Computed values

HSE run on V₅Pd (Cmmm) finished: formation energy = -0.14 eV per atom
HSE run on Ag₂B (Immm) finished: formation energy = 0.93 eV per atom
r²SCAN run on Lu₃Ni₂Au (P4/mmm) finished: formation energy = -0.59 eV per atom
r²SCAN run on ZnAl₂SiP₄ (I4̄2m) finished: formation energy = -0.57 eV per atom
r²SCAN run on ordered In₂SnTe₀.₅S₀.₅ (I4̄) finished: formation energy = -0.26 eV per atom
r2SCAN+D3(BJ) run on ZrTe₂S₆ (C2/m) finished: formation energy = -0.61 eV per atom
r2SCAN+D3(BJ)-ATM run on BaAgAuF₆ (C2) finished: formation energy = -2.18 eV per atom
r2SCAN+SOC run on La₅YAu₄Li₂ (I4mm) finished: formation energy = -0.57 eV per atom